Crystal, Space group, System, Theory, Remark, Interstitial F–vacancy binding energy without zero-point correction (positive = attractive) [eV], "F–vacancy binding energy (relative to interstitial F, positive for attraction, with r2SCAN ZPE correction) [eV]"
TaB₂, P6/mmm, "F bound to the B vacancy, F coordinated by 1 B", PBEsol on rescaled r2SCAN geometries, "not checked against measurements; the real crystal is probably full of vacancies, unlike this ideal one", 1.89, 1.89